Formula; Space group; System; Method; Remark; Electron effective mass [m_0]
InSbTe3; Pnma, No. 62; isolated sheet, 3-layer slab; HISS; -; 0.34
ZnHgCdMgS4; I-4, No. 82; -; HSEsol; -; 0.19
K2RbCs3Sb2; P3m1, No. 156; -; DFT-HSE06; -; 0.20
Al2SiSe; I-42d, No. 122; -; DFT (LDA); -; 0.35
BaSI; C2/m, No. 12; -; WC; doubtful; 0.74
ZnTiO3; Cmc21; -; HISS; doubtful; 2.17
Cu3CaSi4O12; Im-3, No. 204; -; DFT (LDA); -; 6.02
Sb2STe2; P2/m, No. 10; -; r2SCAN+D3(BJ); doubtful: the gap is so narrow that the bands may be inverted; 0.19
SrLaAgSTe2; Cmcm; -; BEEF-vdW; -; 0.69
Cs2SrPb2Se4; C2/m; -; BEEF-vdW; -; 0.39
InAl3As3Sb; Cm; -; r2SCAN+D3(BJ); -; 0.11
NbTeI3; P2/c; sheet, 1 layer; DFT (LDA); -; 0.91